| Formula | Symmetry | Case | Theory | Remark | Result |
|---|---|---|---|---|---|
| InTi8 | I4/mmm | - | PET-OMat-S (machine-learned potential) | - | bulk modulus B0 99 GPa |
| Cl4CsCu2Tl | I222 | - | DFT-r2SCAN | - | mh* (harmonic average over directions) 2.193 m_e |
| Hg3S2Se | Pmn2_1 | - | DFT-HSE06 | doubtful: the cells may be in different spin or electronic states, so their differences needn't come from the stated change | calculated energy band gap 0.0 eV |
| ordered Ga0.75Al0.25N | R3m | -0.8% [11-20] uniaxial strain | r2SCAN+rVV10 | - | volume per atom 11 Å³ per atom |